First-principles data

- ZrGa2Al (space group I-4m2): DFT-r2SCAN heat of formation -0.53 eV per atom
- NaLi3H4 (space group Cmmm): DFT-r2SCAN heat of formation -0.38 eV per atom
- La2CoCuGa6 (space group P4mm): DFT-r2SCAN heat of formation -0.55 eV per atom
- Zn$_3$As$_2$O$_6$ (space group Pbam): r²SCAN+rVV10 heat of formation -1.53 eV per atom
- PbReO$_4$Cl (space group Pmn2$_1$): HSE06+D3 heat of formation -1.50 eV per atom
- Lu$_2$Ir$_2$B$_8$H (space group Pm), ISPIN = 1: DFT-r2SCAN heat of formation -0.47 eV per atom
- Li$_3$Sc(BO$_3$)$_2$ (space group P2$_1$/c): DFT-r2SCAN heat of formation -2.79 eV per atom
- ZrOSe (space group P4/nmm): DFT-r2SCAN heat of formation -2.61 eV per atom
- PbI$_2$ (space group Pmmn): rev-vdW-DF2 heat of formation -0.59 eV per atom [expt.: PbI2 (P-3m1): formation enthalpy -41.9 kcal/mol (298 K)]
- LiLuO$_2$ (space group I4$_1$/amd): rev-vdW-DF2 heat of formation -3.08 eV per atom
- Ac$_2$BiI$_2$ (space group R$\bar{3}$m): optB86b-vdW heat of formation -1.29 eV per atom
- Ru$_3$SiP (space group P3m1): DFT-r2SCAN heat of formation -0.42 eV per atom